Task: estimate the r2SCAN result for orthorhombic ordered In$_{1.5}$Ga$_{0.5}$PBi [Amm2] (at the lattice parameters of In$_{3}$GaP$_{2}$Sb$_{2}$).
Answer: mean nearest-neighbour distance 2.564 angstrom and ⟨d⟩ from the Bi site to its 4 NNs 2.775 angstrom

Q: What does PBEsol+D3(BJ) give for monoclinic AsS$_{3}$F [Pc]?
A: The harmonic average of the effective mass of holes over crystal directions is 0.777 m_e.

Q: What does PBEsol+DMFT give for tetragonal MnAgGa$_{2}$Te$_{4}$ [I$\bar{4}$2m]?
A: The largest local d moment surviving at long times in the paramagnet is 3.938 Bohr magnetons and the maximum equal-time d-shell moment is 4.006 Bohr magnetons.

Task: estimate the r2SCAN result for hexagonal ordered ZnW$_{0.5}$Mo$_{0.5}$N$_{2}$ [P$\bar{6}$m2].
Answer: electron effective mass m* 0.50 m_e